DFT results

[r2SCAN] KAg3Mn(CN)6 (space group P312), H at an interstitial site: single-atom hydrogen binding energy in the host = -1.50 eV, ΔV_rel(H_i) = -6.4 Å3, ΔM_tot of the cell on adding one H atom = 1 Bohr magnetons
[r2SCAN+rVV10] Na3GdI3Br3 (space group R3): theoretical density = 4.08 g/cm³, energy relative to competing phases = 41 meV per atom, E_coh per atom = 3.34 eV/atom
[HSE06] TlGe3SbTe5 (space group Cm): average volume per atom = 30.7 Å³/atom
[r2SCAN] Nb4VS8 (space group P63/mmc): average volume per atom = 18.2 Å³/atom
[HSE06] Hg8Zn3CoSe12 (space group P1): computed bandgap = 0.76 eV
[r2SCAN for the defects, against the other code's G0W0 band edges] Ba2CaWO6 (space group I4/m): p-type limit of EF − EV(G0W0) = 1.56 eV, depth of the n-type pinning level below the G₀W₀ quasiparticle CBM = -0.25 eV
[r2SCAN] YMnIr (space group Imma), (001) surface: surface energy = 1.66 J/m2
[r2SCAN+rVV10] RbDyMgSe3 (space group Cmcm): ΔHf = -1.81 eV/atom
[r2SCAN] V6NiGa (space group Pm-3): net magnetic moment μ = 0.35 μB per atom
[r2SCAN] Sc2Co3Ru (space group P63/mmc): maximum on-site magnetic moment = 1.71 Bohr magnetons, magnetisation μ0M = 0.57 T, abs(P(EF)) = 50 %, energy gain of the FM state over the most stable alternative spin configuration = 7 meV per magnetic atom
[HSE06] AgBSe2 (space group I-42d): net magnetic moment μ = 0.00 μB per atom
[r2SCAN] Ti5VC3 (space group C2/m): theoretical density = 4.67 g/cm³, energy relative to competing phases = 68 meV per atom, E_coh per atom = 6.35 eV/atom, electronic DOS g(EF) = 0.59 per eV per atom